Computed values

Task: estimate the DD-PBE0 result for the nitrogen-on-oxygen substitutional defect in InGaZnO4 (amorphous, low density, 4.75 g/cm³) (n-type limit (EF at the CBM), chemical potentials set by ½N2 and ½O2, original first shell of the O site: Ga at 1.83 Å, In at 2.10 and 2.21 Å) (remark: a learned potential made the glass; not checked against measurements, and a related check on crystals missed; a single hole may be bound too weakly; one site in one model).
Answer: E_f (q = 0) 4.60 eV

Q: What does RPBE//rev-vdW-DF2 give for Mo(C2H5)Br3 adsorbed on Mo(110) (remark: the same calculation in rev-vdW-DF2 missed its lab check; some starts fell apart, so it may be short-lived)?
A: The ΔEf [Mo(s), HBr(g), CH4(g), H2(g) reference] is -2.10 eV.

Task: estimate the rev-vdW-DF2 result for the CH2OH adsorbate on Ru(10-15) (remark: this method missed its lab check).
Answer: reaction energy to form it from the gases CH4, H2O and H2 0.36 eV